Calculations on tetragonal MgEu2Si2O7 (P-42_1m, #113) (600 K) with r²SCAN yield a wavenumber below which vibrational modes carry 50% of the heat current of 42 1/cm and a wavenumber below which vibrational modes carry 90% of the heat current of 470 1/cm.

Calculations on FeOSe (P21/c) with r²SCAN (remark: may be too low, without LO-TO splitting) yield a highest phonon frequency ω_max of 414 1/cm.

Calculations on orthorhombic ordered Mg0.5Cd0.5Se (Pmc2_1, #26) with r2SCAN+rVV10 yield a root-mean-square displacement of Mg along one axis at 0 K of 0.062 Å, a root-mean-square displacement of Cd along one axis at 0 K of 0.048 Å and a root-mean-square displacement of Se along one axis at 0 K of 0.047 Å.

Calculations on trigonal Re2CoO8 (P-3m1, #164) with r2SCAN+U+rVV10 and HSE06 (remark: has imaginary modes) yield an electronic dielectric constant of 3.12, a refractive index of 1.77, a refractive index anisotropy (Δn) of 0.086, a R (below Eg) of 0.077, an optical polarizability of 16.7 Å³ per formula unit and an ωLO,max of 1035 1/cm.

Calculations on monoclinic Ag3P11 (Cm, #8) with r²SCAN yield a Fröhlich coupling constant α for electrons of 0.078, an electron polaron binding energy of 1.7 meV, an electron polaron mass of 0.52 m₀, a Fröhlich α (holes) of 0.065, an E_bind of the hole polaron of 1.4 meV and a polaron-renormalized hole effective mass of 0.36 m₀.

With HSE, we obtain for orthorhombic Ge2ON2 (Cmc2_1, #36) an electronic dielectric constant of 3.66, a refractive index of 1.91, a refractive index anisotropy (Δn) of 0.112, a R (below Eg) of 0.098 and an optical polarizability of 7.74 Å³ per formula unit. In experiments on Ge2ON2 (phase not stated), the refractive index is 1.8 (film, GeO2 layer nitrided by long ammonia anneal).

With r²SCAN, we obtain for tetragonal ZnCu2Sr2O2S2 (I4/mmm, #139) a root-mean-square displacement of Sr along one axis at 0 K of 0.040 Å, a root-mean-square displacement of Cu along one axis at 0 K of 0.059 Å, a root-mean-square displacement of Zn along one axis at 0 K of 0.045 Å, a root-mean-square displacement of O along one axis at 0 K of 0.060 Å and a root-mean-square displacement of S along one axis at 0 K of 0.053 Å.

With r2SCAN+rVV10, we obtain for InS (R-3m) a root-mean-square displacement of In along one axis at 0 K of 0.043 Å and a root-mean-square displacement of S along one axis at 0 K of 0.054 Å.